With PET-OMat-S (machine-learned potential), we obtain for a neutral missing Mo atom (v_{Mo}) in CMoW in P3m1 (27-atom supercell, referenced to the pure elements) a ΔEf of 2.51 eV.
With DFT (PBEsol), we obtain for a neutral S vacancy (next to 1 Cd and 3 Hg) in CdHgS2 in Cm (under -2.4% of biaxial strain in the (10-10) plane, 32-atom cell, from the pure elements) a ΔEf of 1.31 eV.